Compound, System, Method, Result
neutral Ti atom interacting with a neutral Mo atom in vacuum, "lowest electronic state found, spin-unrestricted", scalar-relativistic r²SCAN, ⟨S²⟩ value at R = 2 Å 2.41
an isolated pair of neutral K and Xe atoms, "lowest electronic state found, spin-unrestricted", scalar-relativistic r²SCAN, ⟨S²⟩ value at R = 0.6 Å 0.76; ⟨S²⟩ value at R = 0.7 Å 0.75; ⟨S²⟩ value at R = 0.8 Å 0.75; ⟨S²⟩ value at R = 0.9 Å 0.75; ⟨S²⟩ value at R = 1 Å 0.75; ⟨S²⟩ value at R = 1.1 Å 3.76
neutral Pd atom interacting with a neutral Os atom in vacuum, "lowest electronic state found, spin-unrestricted", scalar-relativistic r²SCAN, ⟨S²⟩ value at R = 0.4 Å 6.01; ⟨S²⟩ value at R = 0.45 Å 2.23; ⟨S²⟩ value at R = 0.5 Å 2.02; ⟨S²⟩ value at R = 0.6 Å 6.01; ⟨S²⟩ value at R = 0.7 Å 2.66; ⟨S²⟩ value at R = 0.8 Å 2.06
an isolated pair of neutral Ca and Ga atoms, "lowest electronic state found, spin-unrestricted", scalar-relativistic r²SCAN, ⟨S²⟩ value at R = 0.5 Å 0.77; ⟨S²⟩ value at R = 0.6 Å 3.76; ⟨S²⟩ value at R = 0.7 Å 3.76; ⟨S²⟩ value at R = 0.8 Å 3.77; ⟨S²⟩ value at R = 0.9 Å 3.77; ⟨S²⟩ value at R = 1 Å 3.77
neutral F atom interacting with a neutral Mn atom in vacuum, "lowest electronic state found, spin-unrestricted", scalar-relativistic r²SCAN, ⟨S²⟩ value at R = 0.9 Å 0.00; ⟨S²⟩ value at R = 1 Å 6.00; ⟨S²⟩ value at R = 1.1 Å 6.00; ⟨S²⟩ value at R = 1.2 Å 6.04; ⟨S²⟩ value at R = 1.3 Å 6.09; ⟨S²⟩ value at R = 1.4 Å 6.20
an isolated pair of neutral Li and W atoms, "lowest electronic state found, spin-unrestricted", scalar-relativistic r²SCAN, ⟨S²⟩ value at R = 0.4 Å 0.75; ⟨S²⟩ value at R = 0.45 Å 0.76; ⟨S²⟩ value at R = 0.5 Å 0.76; ⟨S²⟩ value at R = 0.6 Å 0.76; ⟨S²⟩ value at R = 0.7 Å 0.76; ⟨S²⟩ value at R = 0.8 Å 0.76
neutral F atom interacting with a neutral Kr atom in vacuum, "lowest electronic state found, spin-unrestricted", scalar-relativistic r²SCAN, ⟨S²⟩ value at R = 0.15 Å 3.75; ⟨S²⟩ value at R = 0.2 Å 3.75; ⟨S²⟩ value at R = 0.25 Å 0.75; ⟨S²⟩ value at R = 0.3 Å 0.75; ⟨S²⟩ value at R = 0.35 Å 0.76; ⟨S²⟩ value at R = 0.4 Å 0.76
an isolated pair of neutral S and La atoms, "lowest electronic state found, spin-unrestricted", scalar-relativistic r²SCAN, ⟨S²⟩ value at R = 0.25 Å 3.75; ⟨S²⟩ value at R = 0.3 Å 4.76; ⟨S²⟩ value at R = 0.35 Å 0.75; ⟨S²⟩ value at R = 0.4 Å 0.75; ⟨S²⟩ value at R = 0.45 Å 0.75; ⟨S²⟩ value at R = 0.5 Å 0.76
neutral Ru atom interacting with a neutral Rh atom in vacuum, "lowest electronic state found, spin-unrestricted", scalar-relativistic r²SCAN, ⟨S²⟩ value at R = 1.3 Å 0.76; ⟨S²⟩ value at R = 1.4 Å 0.76; ⟨S²⟩ value at R = 1.5 Å 0.76; ⟨S²⟩ value at R = 1.6 Å 0.80; ⟨S²⟩ value at R = 1.8 Å 3.80; ⟨S²⟩ value at R = 2 Å 8.81
neutral He atom interacting with a neutral Sn atom in vacuum, "lowest electronic state found, spin-unrestricted", scalar-relativistic r²SCAN, ⟨S²⟩ value at R = 0.1 Å 2.01; ⟨S²⟩ value at R = 0.125 Å 2.01; ⟨S²⟩ value at R = 0.15 Å 2.01; ⟨S²⟩ value at R = 0.2 Å 2.01; ⟨S²⟩ value at R = 0.25 Å 2.01; ⟨S²⟩ value at R = 0.3 Å 2.01
neutral C atom interacting with a neutral Cr atom in vacuum, "lowest electronic state found, spin-unrestricted", scalar-relativistic r²SCAN, ⟨S²⟩ value at R = 0.8 Å 6.00; ⟨S²⟩ value at R = 0.9 Å 2.25; ⟨S²⟩ value at R = 1 Å 2.11; ⟨S²⟩ value at R = 1.1 Å 2.09; ⟨S²⟩ value at R = 1.2 Å 2.06; ⟨S²⟩ value at R = 1.3 Å 2.19
neutral K atom interacting with a neutral Ir atom in vacuum, "lowest electronic state found, spin-unrestricted", scalar-relativistic r²SCAN, ⟨S²⟩ value at R = 0.7 Å 0.00; ⟨S²⟩ value at R = 0.8 Å 0.00; ⟨S²⟩ value at R = 0.9 Å 0.00; ⟨S²⟩ value at R = 1 Å 0.00; ⟨S²⟩ value at R = 1.1 Å 0.00; ⟨S²⟩ value at R = 1.2 Å 0.00
neutral La atom interacting with a neutral Hf atom in vacuum, "lowest electronic state found, spin-unrestricted", scalar-relativistic r²SCAN, ⟨S²⟩ value at R = 0.9 Å 0.76; ⟨S²⟩ value at R = 1 Å 0.76; ⟨S²⟩ value at R = 1.1 Å 0.76; ⟨S²⟩ value at R = 1.2 Å 3.76; ⟨S²⟩ value at R = 1.3 Å 3.76; ⟨S²⟩ value at R = 1.4 Å 3.76
neutral Ne atom interacting with a neutral Zr atom in vacuum, "lowest electronic state found, spin-unrestricted", scalar-relativistic r²SCAN, ⟨S²⟩ value at R = 1.8 Å 2.51; ⟨S²⟩ value at R = 2 Å 6.00; ⟨S²⟩ value at R = 2.2 Å 6.00; ⟨S²⟩ value at R = 2.4 Å 6.00; ⟨S²⟩ value at R = 2.6 Å 6.00; ⟨S²⟩ value at R = 2.8 Å 6.00
neutral Mg atom interacting with a neutral Ir atom in vacuum, "lowest electronic state found, spin-unrestricted", scalar-relativistic r²SCAN, ⟨S²⟩ value at R = 1.2 Å 0.75; ⟨S²⟩ value at R = 1.3 Å 0.76; ⟨S²⟩ value at R = 1.4 Å 0.76; ⟨S²⟩ value at R = 1.5 Å 0.75; ⟨S²⟩ value at R = 1.6 Å 0.88; ⟨S²⟩ value at R = 1.8 Å 0.82
an isolated pair of neutral Na and Ba atoms, "lowest electronic state found, spin-unrestricted", scalar-relativistic r²SCAN, ⟨S²⟩ value at R = 1.1 Å 0.89; ⟨S²⟩ value at R = 1.2 Å 0.88; ⟨S²⟩ value at R = 1.3 Å 0.87; ⟨S²⟩ value at R = 1.4 Å 0.87; ⟨S²⟩ value at R = 1.5 Å 0.88; ⟨S²⟩ value at R = 1.6 Å 1.04